DFT results

At the r2SCAN meta-GGA level, Hf2AlGe4 (P-4m2) shows a formation energy of -0.4 eV per atom.

At the r2SCAN meta-GGA level, ScTi₂Mo (P4/mmm) shows a Sc-site Vzz of -1.80 ×10²¹ V/m², a quadrupole asymmetry parameter for scandium of 0.00, a Sc quadrupolar coupling constant CQ (absolute value) of 9.55 MHz, a maximum scandium nuclear quadrupole resonance (NQR) frequency of 2.05 MHz, a Ti-site Vzz of 1.60 ×10²¹ V/m² and a quadrupole asymmetry parameter for titanium of 0.00.

According to r2SCAN meta-GGA, the 99Ru Mössbauer parameters of Ru₂HfSi (P4/mmm) has a δ(Ru) relative to metallic Ru of -0.40 mm/s, a Ru Mössbauer quadrupole coupling constant e²qQ of 0.35 mm/s, a Ru-site Vzz of 4.51 ×10²¹ V/m² and a quadrupole asymmetry parameter for ruthenium of 0.92.

At the r2SCAN meta-GGA level, Y₂Si (C2/m) shows a ρλ along the worst axis of 110 ×10⁻¹⁶ Ω m².

According to r2SCAN+U, KAgUCl₆ (P3̄1c) has a mean atomic volume of 32 Å3/atom.

According to r2SCAN meta-GGA, the 99Ru Mössbauer parameters of Sc₅Ru₄In (P4/mmm) has an average isomer shift relative to Ru metal of -0.11 mm/s.

According to r2SCAN meta-GGA, NiZnGa₄ (I4/mcm) has a shear modulus G of 39.5 GPa, a Young's modulus of 104 GPa, a lateral contraction ratio ν of 0.32, a calculated density of 7.31 g/cc, a bulk modulus (K) of 96.2 GPa and a universal anisotropy index (5G_V/GR + KV/KR − 6) of 0.55.

According to r2SCAN meta-GGA, Ra2PtScO6 (Fm-3m) has a N_6d(EF) of Ra in states/(eV·Ra atom) of 0.077, a N_5d(EF) of Pt in states/(eV·Pt atom) of 1.56, a N_3d(EF) of Sc in states/(eV·Sc atom) of 0.052 and a N_2p(EF) of O in states/(eV·O atom) of 0.51.